DFT results

formula, space group, theory, compression modulus [GPa]
barium oxide Ba3O, No. 193, r2SCAN meta-GGA, 16
gadolinium iridium selenide Gd7Ir2Se2, No. 44, r2SCAN meta-GGA, 66
Er2NiS, Cmcm, r2SCAN meta-GGA, 96
CrB-type YGe, -, r2SCAN meta-GGA, 85
ilmenite-type calcium metaplumbate, No. 148, r2SCAN+U, 117
sodium manganese orthosilicate, No. 7, r2SCAN meta-GGA, 79
aluminium monosulfide, No. 160, r2SCAN+D4, 33
SrPrCoO4, I4mm, r2SCAN+U, 166